{"compound": "Ga4Al3PAs6", "space_group": "R3m", "system": "+1.5% uniaxial strain along [0001]", "method": "r2SCAN meta-GGA", "energy difference ΔE with respect to the unstrained lattice [meV atom⁻¹]": 2.239, "σ_uniaxial (tensile > 0) [GPa]": 2.126}
{"compound": "BaSr2CaSe4", "space_group": "Cmmm", "system": "+0.75% biaxial strain in the (010) plane", "method": "DFT-LDA", "energy difference ΔE with respect to the unstrained lattice [meV atom⁻¹]": 1.073, "mean in-plane normal stress in the tension-positive convention [GPa]": 0.931}
{"compound": "CdHfO3 (cadmium hafnate)", "space_group": "R-3, rhombohedral", "system": "+2.4% biaxial strain in the (10-10) plane", "method": "DFT (PBEsol)", "energy difference ΔE with respect to the unstrained lattice [meV atom⁻¹]": 9.013, "mean in-plane normal stress in the tension-positive convention [GPa]": 4.486}
{"compound": "ordered BeS0.5Te0.5", "space_group": "I-42d, tetragonal", "system": "+2.4% biaxial strain in the (001) plane", "method": "PET-OMat-S (machine-learned potential)", "energy difference ΔE with respect to the unstrained lattice [meV atom⁻¹]": 7.637, "mean in-plane normal stress in the tension-positive convention [GPa]": 2.743}
{"compound": "wurtzite boron monophosphide", "space_group": "P63mc, hexagonal", "system": "+1% biaxial strain in the (10-10) plane", "method": "r2SCAN+D3(BJ)", "energy difference ΔE with respect to the unstrained lattice [meV atom⁻¹]": 3.223, "mean in-plane normal stress in the tension-positive convention [GPa]": 4.593}
{"compound": "MgGeP2", "space_group": "P-4m2", "system": "-1.5% uniaxial strain along [100], other dimensions held", "method": "PET-OMat-S (machine-learned potential)", "energy difference ΔE with respect to the unstrained lattice [meV atom⁻¹]": 2.039, "σ_uniaxial (tensile > 0) [GPa]": -1.867}
{"compound": "half-Heusler HfPtGe", "system": "+1.6% biaxial strain in the (111) plane", "method": "r2SCAN meta-GGA", "energy difference ΔE with respect to the unstrained lattice [meV atom⁻¹]": 8.923, "mean in-plane normal stress in the tension-positive convention [GPa]": 4.663}
{"compound": "yavapaiite-type BaHfP2O8", "system": "+0.75% uniaxial strain along [001]", "method": "PET-OMat-S (machine-learned potential)", "energy difference ΔE with respect to the unstrained lattice [meV atom⁻¹]": 0.212, "σ_uniaxial (tensile > 0) [GPa]": 0.606}
{"compound": "Ag2CdGeTe2Se2", "space_group": "C2, monoclinic", "system": "+1.5% biaxial strain in the (100) plane, other dimensions held", "method": "r2SCAN meta-GGA", "energy difference ΔE with respect to the unstrained lattice [meV atom⁻¹]": 3.850, "mean in-plane normal stress in the tension-positive convention [GPa]": 1.368}
{"compound": "Hf3BN2", "space_group": "Immm, orthorhombic", "system": "-2.25% biaxial strain in the (001) plane", "method": "CHGNet 0.3.0 (machine-learned potential)", "energy difference ΔE with respect to the unstrained lattice [meV atom⁻¹]": 12.41, "mean in-plane normal stress in the tension-positive convention [GPa]": -7.500}
{"compound": "ordered BeTe0.75Se0.25", "space_group": "Amm2, orthorhombic", "system": "+2% biaxial strain in the (010) plane", "method": "DFT (PBEsol)", "energy difference ΔE with respect to the unstrained lattice [meV atom⁻¹]": 5.309, "mean in-plane normal stress in the tension-positive convention [GPa]": 1.925}
{"compound": "MgGeN2 (magnesium germanium nitride)", "space_group": "R-3m, rhombohedral", "system": "+0.5% uniaxial strain along [11-20]", "method": "DFT (PBEsol)", "energy difference ΔE with respect to the unstrained lattice [meV atom⁻¹]": 0.266, "σ_uniaxial (tensile > 0) [GPa]": 1.936}